Calculated properties

| Crystal | Space group | Functional | Remark | Result |
|---|---|---|---|---|
| C$_{18}$H$_{16}$ | C2/c, No. 15 | r2SCAN+rVV10 | - | d$_{NN}$(C–H) 1.08 Å; nearest-neighbour C–C distance 1.36 Å |
| Cs$_2$HgB$_9$Se$_9$ | P-1, No. 2 | HSE06 | - | calculated minimum vertical gap between the valence and conduction bands 2.88 eV; calculated electronic band gap E$_g$ with SOC included 2.86 eV; calculated direct band gap with SOC 2.88 eV |
| Y$_2$NiPt | Amm2, No. 38 | r²SCAN | - | stiffness coefficient c$_{44}$ 34.3 GPa; stiffness coefficient c$_{55}$ 43.4 GPa; stiffness coefficient c$_{66}$ 30.1 GPa |
| Sc$_4$NiC$_2$ | Cmcm, No. 63 | r²SCAN | - | net magnetization 0.23 Bohr magnetons per atom |
| C$_{10}$H$_{20}$N$_4$O$_4$S | P-1, No. 2 | r2SCAN+rVV10 | - | DOS effective mass m$_d$* of the conduction band 10 mₑ; effective DOS N$_c$ (T = 300 K) 7.9e+20 per cm³; energy distance from the lowest conduction band to the next 0.03 eV; effective mass (holes) 8.3 mₑ; valence band DOS mass 6.8 mₑ; effective density of states for holes at T = 300 K 4.5e+20 per cm³ |
| MgMn$_4$S$_6$ | P-1, No. 2 | r²SCAN | - | ΔE$_f$ -1.06 eV/atom |
| Sc$_2$Fe$_2$CP$_2$ | C2/m, No. 12 | r²SCAN | - | DOS at the Fermi level 0.48 per eV per atom |
| Ti$_5$TaIn$_2$ | I4/mmm, No. 139 | r²SCAN | - | V$_{zz}$ at the Ta nucleus 28.5 ×10²¹ V/m²; EFG asymmetry (Ta) 0.00; Ta quadrupolar coupling constant C$_Q$ (absolute value) 2182 MHz; highest pure quadrupole resonance frequency of tantalum 468 MHz; V$_{zz}$ at the In nucleus -8.20 ×10²¹ V/m²; EFG asymmetry (In) 0.00 |
| Sr$_2$P$_3$ | Pnna, No. 52 | r²SCAN | - | DOS at the Fermi level 0.30 per eV per atom |
| Ca$_3$Au$_2$Ge$_4$ | C2/m, No. 12 | r²SCAN | metallic, and in good metals electrons carry most of the heat | K/μ 1.98; longitudinal sound velocity 3.99 km/s; transverse sound velocity 2.19 km/s; average sound velocity 2.44 km/s; Debye temperature θ$_D$ 257 K; minimal lattice thermal conductivity (k$_{min}$) 0.58 W/mK |
| CaRh3Sn2 | P6/mmm | r²SCAN | - | real part of the dielectric function at 633 nm -9.9; ε$_2$ at 633 nm 14 |
| Y$_2$Pd$_3$ZnSn$_4$ | P-4m2, No. 115 | r²SCAN | - | DOS at the Fermi level 0.38 per eV per atom |
| La$_2$RhAgAu | P2$_1$/m, No. 11 | r²SCAN | - | ratio of absorption cross-section to particle volume for a small sphere suspended in water at wavelengths of 400 to 700 nm 17 μm²/μm³; ratio of absorption cross-section to particle volume for a small sphere suspended in water at wavelengths of 700 to 1350 nm 6.3 μm²/μm³ |
| Ca$_2$CrNi$_3$P$_4$ | P-4m2, No. 115 | r²SCAN | - | V$_{zz}$ at the Ca nucleus 0.45 ×10²¹ V/m²; EFG asymmetry (Ca) 0.28; Ca quadrupolar coupling constant C$_Q$ (absolute value) 0.448 MHz; highest pure quadrupole resonance frequency of calcium 0.095 MHz; V$_{zz}$ at the Cr nucleus -1.36 ×10²¹ V/m²; EFG asymmetry (Cr) 0.00 |
| YScAl$_2$ | P4/mmm, No. 123 | r²SCAN | - | mean Bader basin volume V$_{Bader}$ of Y 16.9 Å^3; mean Bader basin volume V$_{Bader}$ of Sc 13.5 Å^3; mean Bader basin volume V$_{Bader}$ of Al 27.5 Å^3 |
| Nb$_5$Ir$_4$Ga | P4/mmm, No. 123 | r²SCAN | - | ratio of absorption cross-section to particle volume for a small sphere suspended in water at wavelengths of 400 to 700 nm 8.7 μm²/μm³; ratio of absorption cross-section to particle volume for a small sphere suspended in water at wavelengths of 700 to 1350 nm 5.7 μm²/μm³ |